{"formula": "Pd4Ti3", "sg": "I4/mmm, No. 139", "case": "(101) face, d_slab = 9.6 Å", "xc": "r²SCAN", "surface energy [J m-2]": 2.0}
{"formula": "Mg2C3", "sg": "Pnnm", "case": "(001) surface, 5.6 Å film", "xc": "LDA", "remark": "doubtful: it includes the strain energy of another functional's geometry", "surface energy [J m-2]": 1.2}
{"formula": "AuTa5", "sg": "Cmmm, No. 65", "case": "(100) face, d_slab = 3.4 Å", "xc": "MS-B86bl", "remark": "doubtful: it includes the strain energy of another functional's geometry", "surface energy [J m-2]": 2.6}
{"formula": "BeS3Zn2", "sg": "Imm2, No. 44", "case": "(010) face, d_slab = 5.5 Å", "xc": "PBEsol", "surface energy [J m-2]": 0.6}